According to PBEsol, Si: the Si(001) surface with 1 B and 2 Ga added, structure 4a79f5 has an energy from the start of -0.03 eV.